First-principles data

- sinoite (Si₂ON₂), Cl_O defect: r2SCAN meta-GGA (remark: this charge state isn't settled) d_min(Cl–Si), q = -2 2.44 Å, displacement of Cl from the lattice site in charge state -2 1.90 Å